First-principles data

- H-covered Ge(110), reaction Si3H8(g) + H* → Si2H5* + SiH4(g) (exchange with a surface group; the molecule's Si atom gives one of its own H atoms to the leaving group, and takes the surface's) at a surface Ge atom, 1.36 nm² cell: r²SCAN+rVV10 ZPE shift of the forward reaction barrier, from the adsorbed state -0.03 eV, ΔZPE of the transition state relative to the separated reactants -0.01 eV, ΔE_ZPE of adsorption, prior to reaction 0.02 eV, zero-point vibrational energy (ZPVE) correction to the reaction energy between separated reactants and separated products 0.00 eV